First-principles data

In2Al2P2BiSb (Pm), 1 + 1 superlattice by PBE → volumetric mass density 4.910 g/cc, average nearest-neighbor distance ⟨dNN⟩ 2.599 Å, unit-cell edge length a 7.224 Å, cell length b 4.267 Å, lattice parameter c 7.421 Å, β angle of the conventional unit cell 90.03 deg
Pt2NiPdGe2Si2 (Pm), superlattice period 2 + 2 by PBEsol → volumetric mass density 10.67 g/cc, average nearest-neighbor distance ⟨dNN⟩ 2.398 Å, unit-cell edge length a 6.024 Å, cell length b 3.538 Å, lattice parameter c 11.05 Å, β angle of the conventional unit cell 90.18 deg
In2Al4As4BiP (P3m1), superlattice period 1 + 1 by r²SCAN → volumetric mass density 4.757 g/cc, average nearest-neighbor distance ⟨dNN⟩ 2.501 Å, unit-cell edge length a 4.142 Å, lattice parameter c 20.61 Å, average distance between P and its 4 nearest neighbours 2.500 Å, average distance between Bi and its 4 nearest neighbours 2.766 Å
Hg2TeSe (P3m1), 1 + 1 superlattice by r²SCAN → volumetric mass density 7.726 g/cc, average nearest-neighbor distance ⟨dNN⟩ 2.726 Å, unit-cell edge length a 4.515 Å, lattice parameter c 7.398 Å, average distance between Se and its 4 nearest neighbours 2.720 Å, average distance between Te and its 4 nearest neighbours 2.820 Å
ordered LiBr0.5Cl0.5 (P-3m1), superlattice period 3 + 3 by PBE → volumetric mass density 2.824 g/cc, average nearest-neighbor distance ⟨dNN⟩ 2.660 Å, unit-cell edge length a 3.776 Å, lattice parameter c 18.47 Å, average distance between Cl and its 6 nearest neighbours 2.624 Å, average distance between Br and its 6 nearest neighbours 2.714 Å
CsKNa2Au4 (Pmmm), superlattice period 1 + 1 by PBE → volumetric mass density 7.213 g/cc, average nearest-neighbor distance ⟨dNN⟩ 3.187 Å, unit-cell edge length a 3.858 Å, cell length b 7.716 Å, lattice parameter c 7.780 Å, average distance between Cs and its 14 nearest neighbours 3.763 Å
BaCaZr2O6 (Amm2) by r²SCAN → volumetric mass density 5.215 g/cc, average nearest-neighbor distance ⟨dNN⟩ 2.162 Å, unit-cell edge length a 8.299 Å, cell length b 5.864 Å, lattice parameter c 5.965 Å, average distance between Zr and its 6 nearest neighbours 2.092 Å
HfGeSi2O8 (Imm2), superlattice period 1 + 1 by PBEsol → volumetric mass density 6.389 g/cc, average nearest-neighbor distance ⟨dNN⟩ 1.807 Å, unit-cell edge length a 6.140 Å, cell length b 6.367 Å, lattice parameter c 5.788 Å, average distance between Ge and its 6 nearest neighbours 1.911 Å
HfZrPd2Sn2 (P-4m2), superlattice period 1 + 1 by PBEsol → volumetric mass density 9.592 g/cc, average nearest-neighbor distance ⟨dNN⟩ 2.722 Å, unit-cell edge length a 4.450 Å, lattice parameter c 6.294 Å, average distance between Zr and its 4 nearest neighbours 2.735 Å, average distance between Hf and its 4 nearest neighbours 2.716 Å
HgAlGaS4 (P2), superlattice period 2 + 2 by PBEsol → volumetric mass density 4.554 g/cc, average nearest-neighbor distance ⟨dNN⟩ 2.310 Å, unit-cell edge length a 5.510 Å, cell length b 10.22 Å, lattice parameter c 5.513 Å, β angle of the conventional unit cell 90.00 deg
TaNbS2Se2 (P3m1), superlattice period 2 + 2 by PBE+D3(BJ) → volumetric mass density 7.042 g/cc, average nearest-neighbor distance ⟨dNN⟩ 2.529 Å, unit-cell edge length a 3.360 Å, lattice parameter c 23.93 Å, average distance between Nb and its 6 nearest neighbours 2.529 Å, average distance between Ta and its 6 nearest neighbours 2.531 Å
InGaSb2 (P-4m2), 2 + 2 superlattice by PBE → volumetric mass density 5.349 g/cc, average nearest-neighbor distance ⟨dNN⟩ 2.768 Å, unit-cell edge length a 4.544 Å, lattice parameter c 12.87 Å, average distance between In and its 4 nearest neighbours 2.846 Å, average distance between Ga and its 4 nearest neighbours 2.724 Å